- formation of Co(SiCl3)Cl from CoCl2 and SiCl2 via gas-phase insertion: r2SCAN-D4 on a saddle from the learned potential OrbMol-v2 (remark: not checked against measurements; DFT didn't confirm this saddle) transition-state electronic energy relative to the separated reactants (quartet path) -110.3 kJ/mol